With optB88-vdW, we obtain for In3Ga2AsBi4 in Imm2 a density of states within about 0.2 eV of the Fermi level of 0.125 states/eV per atom.
Calculations on ScYAl2N4 in P2/m with HSE06 yield a volume of 10.6 Å³ per atom.
Calculations on V3Si5Ge in C2 with r2SCAN yield a volume of 12.8 Å³ per atom.
With r2SCAN, we obtain for MgCdSc8Zr2 in I4/mmm (-0.8% biaxial strain in the (110) plane) a lattice constant a of 4.573 Å, a lattice constant c of 26.94 Å, a density of 4.002 g/cm³, a mean distance to the nearest neighbour of 3.151 Å, a shortest distance from Mg to its first shell of neighbours of 3.115 Å and a longest distance from Mg to its first shell of neighbours of 3.255 Å.
Calculations on Hg3Zn4S7 in I-4m2 with PBEsol yield a bulk modulus of 70 GPa.
Calculations on SnTaNbS4O2 in Cm with PBEsol yield a formation energy of -1.34 eV per atom.
Calculations on Ca2LaNbO6 in R3 (at 4 GPa) with r2SCAN yield a change in volume of -3.110 %.
Calculations on MgYNi2Ga2 in P-3m1 with PET-OMat-S (machine-learned potential) yield an elastic constant C44 of 36.59 GPa, a Poisson's ratio (Hill average) of 0.312, a longitudinal speed of sound in a polycrystal of 4.850 km/s, a transverse speed of sound in a polycrystal of 2.534 km/s and an elastic Debye temperature of 329.3 K.
Calculations on YCu2Zn3 in P6/mmm with PBEsol yield a resistivity at 300 K of 14.4 μΩ cm.
Calculations on Mg2ScSn in P4/mmm with SG4 yield a density of states within about 0.2 eV of the Fermi level of 0.373 states/eV per atom and a mean Fermi velocity of 6.452 10⁵ m/s.
Calculations on ordered Sr0.25Ba0.75S in R-3m with DD-RSH-CAM yield a calculated band gap of 3.88 eV.
With SOGGA, we obtain for IrPdCuGa in F-43m (+2% biaxial strain in the (001) plane) a volume of 13.4 Å³ per atom.
With rev-vdW-DF2, we obtain for MgCdSn2Sb4 in I-4 a volume of 36.3 Å³ per atom.
Calculations on ZrTaNb2 in Fm-3m with r2SCAN yield a volume of 19.0 Å³ per atom.
With LDA, we obtain for Zn2Ni3In in R-3m a formation energy of 0.04 eV per atom.
Calculations on NbNiPt in C2/c with PBEsol yield a volume of 14.2 Å³ per atom.
With optB88-vdW, we obtain for Ba2AlTaO6 (barium aluminum tantalate) in Fm-3m (remark: doubtful: it includes the strain energy of another functional's geometry) a formation energy of -3.39 eV per atom.
With PBEsol, we obtain for Mg2CdZn2S5 in I-4m2 a lowest optical phonon at the zone centre (negative if imaginary) of 45.68 cm⁻¹, a mean electronic relative permittivity of 5.259, a long-wavelength refractive index (mean over directions) of 2.293 and a birefringence (extraordinary less ordinary index) of -0.024.
Calculations on In5P2AsNSb in Cm with BLYP (remark: doubtful: it includes the strain energy of another functional's geometry) yield an energy of mixing from In5P2As2Sb and In5P2N2Sb in the Cm structure of 18.08 meV/atom.
Calculations on HfRuAl2 in F-43m with vdW-DF-cx (remark: doubtful: it includes the strain energy of another functional's geometry) yield a formation energy of -0.47 eV per atom.
With PBEsol, we obtain for ordered Mg0.5Cd0.5Te in P-4m2 (+1.2% biaxial strain in the (001) plane) an energy relative to the unstrained cell of 1.071 meV/atom and a mean in-plane stress, positive in tension of 0.432 GPa.
With PBEsol, we obtain for MoSiSb in I4mm a density of states within about 0.2 eV of the Fermi level of 0.481 states/eV per atom, a mean Fermi velocity of 6.353 10⁵ m/s, a shear modulus (Hill average) of 86.80 GPa, a Young's modulus (Hill average) of 216.6 GPa, an elastic constant C11 of 302.5 GPa and an elastic constant C12 of 89.86 GPa.
With r2SCAN, we obtain for TiNiCu in I4mm a volume of 12.6 Å³ per atom.
With RS-DDH+SOC, we obtain for La2Sc3In2N7 in R3m (on the lattice of Y2Sc3In2N7) a calculated smallest direct gap of 1.419 eV.
With HSE06, we obtain for YAlN2 in P2/m a calculated smallest direct gap of 1.849 eV.
With AM05, we obtain for Cs3RbPb4I12 in Pm (remark: doubtful: it includes the strain energy of another functional's geometry) a formation energy of -1.09 eV per atom.
Calculations on InGaB2Sb4 in Amm2 with PBEsol yield a volume of 24.1 Å³ per atom.
With PBEsol, we obtain for K2NiF4-type barium orthostannate (-1% uniaxial strain along [001]) an energy relative to the unstrained cell of 0.892 meV/atom and a uniaxial stress, positive in tension of -1.688 GPa.
Calculations on Zr2TiS3Se3 in R3 with rVV10 yield a volume of 23.4 Å³ per atom.
Calculations on NbAu3 in P4/nmm with LDA yield a density of states within about 0.2 eV of the Fermi level of 0.756 states/eV per atom.
Calculations on NiGaGe in P4/nmm with r2SCAN yield a resistivity at 300 K of 18.2 μΩ cm.
With PBEsol, we obtain for Ge4Sn2S4TeSe in Cm (-1% biaxial strain in the (001) plane) a longest distance from Ge to its first shell of neighbours of 2.923 Å and a strain normal to the (001) plane of 0.375 %.